Calculations on ScMgZr (P4/nmm) with r2SCAN yield an asymmetry parameter η of the Zr EFG tensor of 0.00, a magnitude of CQ(Zr) of 14.6 MHz and a highest nuclear quadrupole resonance frequency of zirconium of 4.38 MHz.
Calculations on Pd5Au5In2 (C2/m) with r2SCAN yield a Pd 4d projected DOS at the Fermi level (states/eV per Pd atom) of 0.29, an Au 5d projected DOS at the Fermi level (states/eV per Au atom) of 0.096, an In 5s projected DOS at the Fermi level (states/eV per In atom) of 0.14 and an In 5p projected DOS at the Fermi level (states/eV per In atom) of 0.33.
Calculations on LaCrC (P4/nmm) with r2SCAN+rVV10 yield a small-sphere absorption in water over the 400–700 nm range of 17 μm²/μm³ and a small-sphere absorption in water over the 700–1350 nm range of 6.9 μm²/μm³.
Calculations on Fe2NiPt3 (P4/mmm) with r2SCAN yield a shortest Ni–Pt bond length of 2.64 Å and a shortest Fe–Pt bond length of 2.68 Å.
Calculations on TiFe6Al5 (C2/m) with r2SCAN yield a DOS(EF) of 0.54 per eV per atom.
Calculations on Ac2NiSnO6 (P21/c) with r2SCAN+U shifted to the HSE06 gap yield a RI at 589 nm (close to the ab-plane normal) of 2.09, an index of refraction at 589 nm for light polarized almost perpendicular to the ac-plane of 2.09 and a n(589 nm) at 8° from the a axis of 2.10.
With r2SCAN, we obtain for Y3ScMg (C2/m) a Drude plasma frequency of 1.57 eV, an rms band velocity at the Fermi level of 2.05 ×10⁵ m/s, a ρ·λ of 45.1 ×10⁻¹⁶ Ω m², a ħω_p,min of 0.69 eV, a largest principal plasma frequency of 2.28 eV and a figure of merit ρλ along the optimal transport axis of 23.0 ×10⁻¹⁶ Ω m².
With HSE06, we obtain for C12H23NO6 (P1) a theoretical Eg (direct) of 6.22 eV and a bandgap calculated with spin–orbit coupling (SOC) of 6.21 eV.
Calculations on Y3RuIn (Fmmm) with r2SCAN yield a bulk elastic modulus of 64 GPa.
Calculations on C13H15Cl2NO (P21) with r2SCAN+rVV10 yield an effective mass of electrons of 10.00 m_0.
With r2SCAN, we obtain for Ca4Ni2RuC5 (C2/m) a bulk elastic modulus of 88 GPa.
With r2SCAN+rVV10, we obtain for CaRhB (P4/nmm) a small-sphere absorption in water over the 400–700 nm range of 28 μm²/μm³ and a small-sphere absorption in water over the 700–1350 nm range of 8.6 μm²/μm³.